Computed values

Compound & Symmetry & Theory & Result \\
\hline
SnNi3 & #139 & r²SCAN-L & density of states within about 0.2 eV of the Fermi level 0.926 states/eV per atom \\
FePdSb & #129 & HSE12s & density of states within about 0.2 eV of the Fermi level 0.317 states/eV per atom; spin polarisation near the Fermi level -12.34 %; largest spin moment on one atom 3.468 μB \\